{"formula": "PbNa2I4", "sg": "Cmmm", "case": "-1.2% (001) biaxial strain", "xc": "DFT (PBEsol)", "static dielectric constant": 10.2}
{"formula": "BaCaIn2Al2Te8", "sg": "P422", "case": "-3% biaxial strain in the (001) plane", "xc": "DFT (r2SCAN)", "remark": "doubtful", "static dielectric constant": 11.8}